Q: What does SevenNet-l3i5 (machine-learned potential) give for Al4Nb3C6 (space group R-3m)?
A: The stiffness matrix element C44 is 119.6 GPa, the VRH Poisson's ratio is 0.260, the polycrystalline P-wave velocity is 8.309 km/s, the polycrystalline transverse sound velocity is 4.731 km/s and the Θ$_D$ (elastic) is 697.0 K.